First-principles data

- L12 DyAl3: DFT (r2SCAN) volume 18.9 Å³ per atom
- InGa3O6 [Cm]: hybrid DFT (HSE06) formation energy -1.86 eV per atom